DFT results

formula; space group; system; functional; remark; result
HfZrO4; P-4m2; +4.5% shear strain between [001] and [110]; HSE; -; theoretical band gap 5.99 eV
monoclinic NaLiH4O2BrI; Pm, #6; under 8 GPa; r²SCAN; -; "d_max from Li to its first coordination shell 1.916 Å; volume change -21.24 %"
BiNO2F6; Cmmm; at 6 GPa; PBEsol+D3(BJ); -; theoretical band gap 1.91 eV
Cd3Zn3Se2Te4; Cm; -; r2SCAN+D3(BJ); doubtful: it includes the strain energy of another functional's geometry; enthalpy of formation -0.57 eV atom⁻¹
monoclinic KAgAsCl6; C2, #5; -; PET-MAD-S 1.6 (machine-learned potential); without LO-TO splitting; top zone-centre optical mode 279 cm-1
hexagonal NbAuB; P-62m, #189; -; MACE-MPA-0 (machine-learned potential); -; "VRH shear modulus G 72.39 GPa; Young's modulus (Voigt–Reuss–Hill average) 197.6 GPa; C11 306.2 GPa; C12 206.9 GPa; C13 207.2 GPa; C33 336.6 GPa"
trigonal GaB2P3; P3m1, #156; -; r²SCAN; without LO-TO splitting; top zone-centre optical mode 767 cm-1
trigonal RbNaPtC2; P3m1, #156; -; DFT-LDA; doubtful; hole eff. mass (directional harmonic avg.) 0.476 m0